low-density a-InGaZnO4 model with ρ = 5.24 g·cm⁻³, O atom (neighbours Ga at 1.89 Å (which has 4 O), Ga at 1.91 Å (5 O), Zn at 2.04 Å (4 O), In at 2.42 Å (5 O)), non-defective cell, melt-quench realization 2, spectrum broadened by 1 eV, photon energies calibrated using the experimental ZnO peak / LAK with a full core hole on r2SCAN geometries (remark: such values missed their lab check; a learned potential made the glass) / onset of the O K-edge absorption (where the cross-section reaches 0.25 Mb): 532.75 eV / centroid of the O K-edge absorption (over 528 to 548 eV): 538.40 eV / peak energy of the O K-edge absorption (1st of 2 peaks): 534.6 eV / peak energy of the O K-edge absorption (2nd of 2 peaks): 541.8 eV